DFT results

When AgO (P42/mmc) (+1.6% biaxial strain in the (001) plane, other dimensions held) is calculated with DFT-PBEsol (remark: without LO-TO splitting), the ω$_{max}$(Γ) is 451 cm⁻¹. When the Ag-In-Sn compound Ag$_2$InSn (Cmmm) (+1% biaxial strain in the (010) plane) is calculated with PET-MAD-S 1.6 (machine-learned potential), the strain energy is 1.076 meV per atom and the average in-plane stress (tensile positive) is 0.826 GPa. When sodium iron arsenide (P4/nmm) (+2% uniaxial strain along [001]) is calculated with DFT-PBE (remark: doubtful), the average volume per atom is 18 A^3/atom. When the Ni-W compound NiW (P4/mmm) (+3.6% shear strain between [100] and [001]) is calculated with DFT-PBEsol, the electronic density of states near the Fermi level (within about 0.2 eV) is 0.917 states/eV per atom, the strain energy is 8.903 meV per atom and the shearing stress is 6.097 GPa. When Y$_2$MnSe$_4$ (yttrium manganese selenide) (Fd$\bar{3}$m) is calculated with DFT-PBE, the average volume per atom is 28 A^3/atom. When the Mn-Fe-Co-Pd compound MnFe$_2$CoPd$_8$ (Pmm2) is calculated with DFT-PBE, the magnetic moment is 1.2 μB/atom. When Mo$_2$S$_3$Te (P3m1) (-3% biaxial strain in the (0001) plane) is calculated with GLLB-SC, the calculated E$_g$^dir is 1.452 eV. When Li5V6O12 (P-1) is calculated with PBE+U, the lattice constant a is 5.899 Å, the unit-cell edge length b is 6.620 Å and the cell parameter along the c axis is 6.781 Å.